Simulation summary

crystal & symmetry & case & theory & result \\
\hline
rhombohedral Al$_5$Ni$_2$ & R-3m & - & LAK & near-Fermi-level density of states (DOS, window half-width ≈ 0.2 eV) 0.323 states/eV per atom \\
TaNbAsP & Imm2 & at 7.5 GPa & PBE & near-Fermi-level density of states (DOS, window half-width ≈ 0.2 eV) 0.160 states/eV per atom \\
tetragonal AlCo$_2$La$_2$As & P4mm & - & PW91 & near-Fermi-level density of states (DOS, window half-width ≈ 0.2 eV) 0.652 states/eV per atom; spin polarisation near the Fermi level 15.59 %; maximum local spin moment 0.593 μ_B \\
tetragonal CoFeMn & I4mm & +1% uniaxial deformation along [100] & PBEsol & near-Fermi-level density of states (DOS, window half-width ≈ 0.2 eV) 1.130 states/eV per atom; mean Fermi speed 2.695 10⁵ m/s; maximum local spin moment 2.384 μ_B; E$_{strained}$ − E$_{unstrained}$ 0.492 meV/atom; applied uniaxial stress (σ > 0 for tension) 1.428 GPa \\
trigonal SnHfS$_2$Te$_2$ & P3m1 & +0.5% isotropic strain within the (0001) plane & PBE+D3(BJ) & near-Fermi-level density of states (DOS, window half-width ≈ 0.2 eV) 0.268 states/eV per atom; E$_{strained}$ − E$_{unstrained}$ 0.321 meV/atom; mean in-plane stress σ$_∥$ (positive = tensile) 0.487 GPa \\
trigonal Ga$_2$NP & P3m1 & - & LDA & near-Fermi-level density of states (DOS, window half-width ≈ 0.2 eV) 0.085 states/eV per atom \\
rhombohedral Ta$_2$NbTi$_2$C$_5$ & R3m & under uniaxial strain of -3% in the [1-100] direction, other dimensions fixed & PBEsol & near-Fermi-level density of states (DOS, window half-width ≈ 0.2 eV) 0.289 states/eV per atom; E$_{strained}$ − E$_{unstrained}$ 18.63 meV/atom; applied uniaxial stress (σ > 0 for tension) -19.32 GPa \\
orthorhombic AuSr$_2$SbS$_4$ & Pmmm & 1.5 GPa & PBEsol & near-Fermi-level density of states (DOS, window half-width ≈ 0.2 eV) 0.108 states/eV per atom \\
tetragonal NbTaC$_2$ & P4/mmm & under uniaxial strain of +1.5% in the [110] direction, other dimensions fixed & TPSS & near-Fermi-level density of states (DOS, window half-width ≈ 0.2 eV) 0.340 states/eV per atom; mean Fermi speed 8.502 10⁵ m/s; E$_{strained}$ − E$_{unstrained}$ 4.500 meV/atom; applied uniaxial stress (σ > 0 for tension) 9.041 GPa \\
hexagonal ReZrS$_2$Te$_2$ & P-6m2 & - & r2SCAN+D3(BJ) & near-Fermi-level density of states (DOS, window half-width ≈ 0.2 eV) 0.903 states/eV per atom \\
trigonal Bi$_3$Ga$_2$In & P3m1 & - & MS2 & near-Fermi-level density of states (DOS, window half-width ≈ 0.2 eV) 0.127 states/eV per atom \\
tetragonal Sn$_2$Fe$_3$Mn$_3$ & P4mm & - & LDA (VWN) & near-Fermi-level density of states (DOS, window half-width ≈ 0.2 eV) 0.769 states/eV per atom; spin polarisation near the Fermi level 20.93 %; maximum local spin moment 2.163 μ_B \\